Compound & Space group & System & Method & Remark & Result \\
\hline
Co1 Hf1 Ni1 Zr1 & Amm2 & -2% biaxial strain in the (001) plane & SCAN+rVV10 & - & calculated band gap 0.0 eV \\
LaCoSb2 & P4/nmm & - & r²SCAN & - & volume 25 Å³ per atom \\
Ca2AgIn & P4/mmm & - & GGA-PBEsol & - & density of states within about 0.2 eV of the Fermi level 0.651 states/eV per atom; shear modulus (Hill average) 19.52 GPa; Young's modulus (Hill average) 50.48 GPa; elastic constant C11 79.35 GPa; elastic constant C12 8.77 GPa; elastic constant C13 32.66 GPa \\
Ca4 N4 Ru1 & P-1 & - & r²SCAN & - & volume 15 Å³ per atom \\
Cr2 Ni1 Pd1 Pt4 & I4/mmm & - & HSE03 & - & volume 14 Å³ per atom \\
C6 Hf1 Ta2 V3 & P4mm & - & LDA & doubtful: it includes the strain energy of another functional's geometry & energy of formation -0.5 eV per atom \\
quaternary Heusler MnCoNiSn & F-43m & - & r2SCAN+rVV10 & - & volume 14 Å³ per atom \\
RbLiZnO2 & P3m1 & - & GGA-PBEsol & - & hole mass (harmonic mean over directions) 1.310 m_e; shear modulus (Hill average) 42.63 GPa; Young's modulus (Hill average) 107.1 GPa; elastic constant C11 128.9 GPa; elastic constant C12 46.06 GPa \\